DFT (r2SCAN) predicts that NiIrO4 (Cmmm) has a mean atomic volume of 10.2 A^3/atom.
DFT (r2SCAN) predicts that SrCaS$_2$ (P4/mmm, no. 123) has a compression modulus of 56 GPa.
DFT (r2SCAN) predicts that Rb$_2$Al$_2$O(OH)$_6$ (Aea2, no. 41) has a calculated band-gap energy of 5.18 eV.
r²SCAN+rVV10 gives LaBi$_3$Te$_6$ (P2$_1$/m, no. 11) a compression modulus of 33 GPa.
DFT (r2SCAN) predicts that Ti$_5$In$_4$Al (P4/mmm, no. 123) has a G of 61 GPa and a modulus of elasticity of 153 GPa.
DFT (r2SCAN) predicts that the (201) surface of Mn2FeB2 (P4/mbm) has a workfunction of 4.64 eV.
DFT (r2SCAN) gives NaSnF$_5$ (C2/c, no. 15) a net spin moment of 0.00 Bohr magnetons per atom.
DFT (r2SCAN) predicts that YFe$_8$In$_4$ (I4/mmm, no. 139) has a maximum local magnetic moment of 3.07 μB, a magnetization of 1.18 T, an absolute value of the spin polarization at E$_F$ of 20 % and a FM stabilisation energy against the most favourable competing order of 169 meV per magnetic atom.
diffusion Monte Carlo on cohesion (with LDA's fixed nodes) gives AlSiS (R$\bar{3}$m, no. 166) a DMC cohesive energy of 4.413 eV atom⁻¹.
r²SCAN, with the LDA for the positron predicts that TaVMo (Imma, no. 74) has a perfect-crystal positron annihilation lifetime of 114 ps.
DFT (r2SCAN) gives Mg3HfNi8 (R3m) a mass density of 7.73 g cm⁻³, a ΔE vs. competing phases of 4 meV/atom, a cohesive energy E$_c$ of 4.33 eV atom⁻¹ and a DOS at the Fermi level of 0.76 per eV per atom.
DFT (r2SCAN) gives ScSn2 (I41/amd) a ΔE$_f$ of -0.47 eV atom⁻¹.